At the HSE06 hybrid DFT level, Y2BiSbS6 (Pm) (remark: doubtful: it includes the strain energy of another functional's geometry) shows a mixing energy relative to YSbS₃ and YBiS₃ in the P21/m structure of -0.369 meV per atom.